ZnInGaO₄ (R3m, rhombohedral), Li_In defect, ordered host, 1×10²⁰ defects per cm³ in charge state -2, excluding free-carrier scattering | r2SCAN + T-matrix and Boltzmann transport (remark: this method missed its lab check on dopants that give free carriers; the defect's scattering is probably a little low; the real, disordered material conducts heat much less well; rough, as an atom is too loosely held to be harmonic) | mode-averaged phonon-defect scattering rate at 0.5 THz with only the interatomic force constants (IFCs) perturbed 0.068 ns⁻¹
B3 AlP, Niᵢ defect, uncharged defects, concentration 1×10^20 cm^-3 | r2SCAN + T-matrix and Boltzmann transport (remark: this method missed its lab check; rough, as an atom is too loosely held to be harmonic) | mode-averaged phonon-defect scattering rate at 1 THz with only the interatomic force constants (IFCs) perturbed 0.024 ns⁻¹ | mode-averaged phonon-defect scattering rate at 1.5 THz with only the interatomic force constants (IFCs) perturbed 0.18 ns⁻¹ | mode-averaged phonon-defect scattering rate at 2 THz with only the interatomic force constants (IFCs) perturbed 0.94 ns⁻¹ | mode-averaged phonon-defect scattering rate at 3 THz with only the interatomic force constants (IFCs) perturbed 67 ns⁻¹ | mode-averaged phonon-defect scattering rate at 4 THz with only the interatomic force constants (IFCs) perturbed 110 ns⁻¹ | mode-averaged phonon-defect scattering rate at 6 THz with only the interatomic force constants (IFCs) perturbed 56 ns⁻¹
zinc-blende InP (F-43m), interstitial Al, charge +2, 1 unpaired electron, no free-carrier scattering, 1e20 defects/cm³ | PBEsol (partly with r2SCAN force constants) + T-matrix and Boltzmann transport (remark: the same calculation in r2SCAN missed its lab check on dopants that give free carriers; the defect's scattering is probably a little low; leaves out scattering by the defect's spin or reorientation) | mode-averaged phonon-defect scattering rate at 0.5 THz with only the interatomic force constants (IFCs) perturbed 0.015 ns⁻¹ | mode-averaged phonon-defect scattering rate at 1 THz with only the interatomic force constants (IFCs) perturbed 0.84 ns⁻¹ | mode-averaged phonon-defect scattering rate at 1.5 THz with only the interatomic force constants (IFCs) perturbed 34 ns⁻¹ | mode-averaged phonon-defect scattering rate at 2 THz with only the interatomic force constants (IFCs) perturbed 82 ns⁻¹ | mode-averaged phonon-defect scattering rate at 3 THz with only the interatomic force constants (IFCs) perturbed 82 ns⁻¹
ZnTe, In_Zn defect, +1 charge state, 1 × 10²⁰ defects per cm³, excluding phonon scattering by free carriers | HSE06 (partly with r2SCAN force constants) + T-matrix and Boltzmann transport (remark: the same calculation in r2SCAN missed its lab check on dopants that give free carriers; the defect's scattering is probably a little low; the change in the bonds probably reaches beyond the atoms calculated) | mode-averaged phonon-defect scattering rate at 0.5 THz with only the interatomic force constants (IFCs) perturbed 0.014 ns⁻¹ | mode-averaged phonon-defect scattering rate at 1 THz with only the interatomic force constants (IFCs) perturbed 0.34 ns⁻¹ | mode-averaged phonon-defect scattering rate at 1.5 THz with only the interatomic force constants (IFCs) perturbed 5.6 ns⁻¹ | mode-averaged phonon-defect scattering rate at 2 THz with only the interatomic force constants (IFCs) perturbed 7.1 ns⁻¹
zinc-blende GaSb (F-43m), interstitial H, charge -1, no free-carrier scattering, 1e20 defects/cm³ | PBEsol (partly with r2SCAN force constants) + T-matrix and Boltzmann transport (remark: the same calculation in r2SCAN missed its lab check on dopants that give free carriers; the defect's scattering is probably a little low; from a small supercell, whose images affect the defect strongly; the host's gap nearly or wholly closes in this functional) | mode-averaged phonon-defect scattering rate at 0.5 THz with only the interatomic force constants (IFCs) perturbed 0.13 ns⁻¹ | mode-averaged phonon-defect scattering rate at 1 THz with only the interatomic force constants (IFCs) perturbed 5.4 ns⁻¹ | mode-averaged phonon-defect scattering rate at 1.5 THz with only the interatomic force constants (IFCs) perturbed 55 ns⁻¹ | mode-averaged phonon-defect scattering rate at 2 THz with only the interatomic force constants (IFCs) perturbed 46 ns⁻¹ | mode-averaged phonon-defect scattering rate at 3 THz with only the interatomic force constants (IFCs) perturbed 25 ns⁻¹
3C-SiC, Nᵢ defect, charge state +1, 2 unpaired electrons, free-carrier scattering neglected, defect concentration 1 × 10²⁰ cm⁻³ | PBEsol (partly with r2SCAN force constants) + T-matrix and Boltzmann transport (remark: the same calculation in r2SCAN missed its lab check on dopants that give free carriers; the defect's scattering is probably a little low; leaves out scattering by the defect's spin or reorientation; from a small supercell, whose images affect the defect strongly) | mode-averaged phonon-defect scattering rate at 2 THz with only the interatomic force constants (IFCs) perturbed 0.63 ns⁻¹ | mode-averaged phonon-defect scattering rate at 3 THz with only the interatomic force constants (IFCs) perturbed 5.0 ns⁻¹ | mode-averaged phonon-defect scattering rate at 4 THz with only the interatomic force constants (IFCs) perturbed 40 ns⁻¹ | mode-averaged phonon-defect scattering rate at 6 THz with only the interatomic force constants (IFCs) perturbed 86 ns⁻¹ | mode-averaged phonon-defect scattering rate at 8 THz with only the interatomic force constants (IFCs) perturbed 75 ns⁻¹ | mode-averaged phonon-defect scattering rate at 12 THz with only the interatomic force constants (IFCs) perturbed 33 ns⁻¹
wurtzite AlN (P63mc), Ni on Al's site, charge -2, 1 unpaired electron, no free-carrier scattering, 1e20 defects/cm³ | HSE06 (partly with r2SCAN force constants) + T-matrix and Boltzmann transport (remark: the same calculation in r2SCAN missed its lab check on dopants that give free carriers; the defect's scattering is probably a little low; leaves out scattering by the defect's spin or reorientation; rough, as an atom is too loosely held to be harmonic) | mode-averaged phonon-defect scattering rate at 2 THz with only the interatomic force constants (IFCs) perturbed 230 ns⁻¹ | mode-averaged phonon-defect scattering rate at 3 THz with only the interatomic force constants (IFCs) perturbed 6.2 ns⁻¹ | mode-averaged phonon-defect scattering rate at 4 THz with only the interatomic force constants (IFCs) perturbed 11 ns⁻¹ | mode-averaged phonon-defect scattering rate at 6 THz with only the interatomic force constants (IFCs) perturbed 100 ns⁻¹ | mode-averaged phonon-defect scattering rate at 8 THz with only the interatomic force constants (IFCs) perturbed 130 ns⁻¹ | mode-averaged phonon-defect scattering rate at 12 THz with only the interatomic force constants (IFCs) perturbed 150 ns⁻¹
Ge, Ta_Ge defect, q = +1, Ta relaxed into a vacancy–Ta_i-like complex, phonon–electron scattering omitted, n_def = 1 × 10^20 cm^-3 | r2SCAN + T-matrix and Boltzmann transport (remark: this method missed its lab check on dopants that give free carriers) | mode-averaged phonon-defect scattering rate at 0.5 THz with only the interatomic force constants (IFCs) perturbed 0.070 ns⁻¹ | mode-averaged phonon-defect scattering rate at 1 THz with only the interatomic force constants (IFCs) perturbed 1.2 ns⁻¹ | mode-averaged phonon-defect scattering rate at 1.5 THz with only the interatomic force constants (IFCs) perturbed 13 ns⁻¹ | mode-averaged phonon-defect scattering rate at 2 THz with only the interatomic force constants (IFCs) perturbed 73 ns⁻¹ | mode-averaged phonon-defect scattering rate at 3 THz with only the interatomic force constants (IFCs) perturbed 140 ns⁻¹ | mode-averaged phonon-defect scattering rate at 4 THz with only the interatomic force constants (IFCs) perturbed 170 ns⁻¹
monoclinic Ga₂O₃, Si_O defect, 3-coordinated O site next to two Ga_tet, uncharged, Si off-site in the optimized geometry, [defect] = 1x10^20 cm^-3 | HSE06 (partly with r2SCAN force constants) + T-matrix and Boltzmann transport (remark: the same calculation in r2SCAN missed its lab check; the longest shear waves are probably too slow) | mode-averaged phonon-defect scattering rate at 1 THz with only the interatomic force constants (IFCs) perturbed 0.50 ns⁻¹
wurtzite ZnO (P63mc), Ce on Zn's site, charge +2, no free-carrier scattering, 1e20 defects/cm³ | HSE06 (partly with r2SCAN force constants) + T-matrix and Boltzmann transport (remark: the same calculation in r2SCAN missed its lab check on dopants that give free carriers; the defect's scattering is probably a little low; the longest shear waves are probably too slow) | mode-averaged phonon-defect scattering rate at 0.5 THz with only the interatomic force constants (IFCs) perturbed 0.69 ns⁻¹ | mode-averaged phonon-defect scattering rate at 1 THz with only the interatomic force constants (IFCs) perturbed 8.8 ns⁻¹
AlSb, Si_Al defect, q = -1, Si relaxed into a vacancy–Si_i-like complex, phonon–electron scattering omitted, n_def = 1 × 10^20 cm^-3 | PBEsol (partly with r2SCAN force constants) + T-matrix and Boltzmann transport (remark: the same calculation in r2SCAN missed its lab check on dopants that give free carriers; the defect's scattering is probably a little low; from a small supercell, whose images affect the defect strongly) | mode-averaged phonon-defect scattering rate at 0.5 THz with only the interatomic force constants (IFCs) perturbed 0.25 ns⁻¹ | mode-averaged phonon-defect scattering rate at 1 THz with only the interatomic force constants (IFCs) perturbed 17 ns⁻¹ | mode-averaged phonon-defect scattering rate at 1.5 THz with only the interatomic force constants (IFCs) perturbed 90 ns⁻¹ | mode-averaged phonon-defect scattering rate at 2 THz with only the interatomic force constants (IFCs) perturbed 87 ns⁻¹ | mode-averaged phonon-defect scattering rate at 3 THz with only the interatomic force constants (IFCs) perturbed 84 ns⁻¹
monoclinic HfO₂, Cuᵢ defect, +1 charge state, 1 × 10²⁰ defects per cm³, excluding phonon scattering by free carriers | r2SCAN + T-matrix and Boltzmann transport (remark: this method missed its lab check on dopants that give free carriers; the defect's scattering is probably a little low; the host's anharmonic force constants fit less well than usual) | mode-averaged phonon-defect scattering rate at 1.5 THz with only the interatomic force constants (IFCs) perturbed 1.3 ns⁻¹ | mode-averaged phonon-defect scattering rate at 2 THz with only the interatomic force constants (IFCs) perturbed 7.6 ns⁻¹ | mode-averaged phonon-defect scattering rate at 3 THz with only the interatomic force constants (IFCs) perturbed 42 ns⁻¹ | mode-averaged phonon-defect scattering rate at 4 THz with only the interatomic force constants (IFCs) perturbed 39 ns⁻¹ | mode-averaged phonon-defect scattering rate at 6 THz with only the interatomic force constants (IFCs) perturbed 68 ns⁻¹ | mode-averaged phonon-defect scattering rate at 8 THz with only the interatomic force constants (IFCs) perturbed 60 ns⁻¹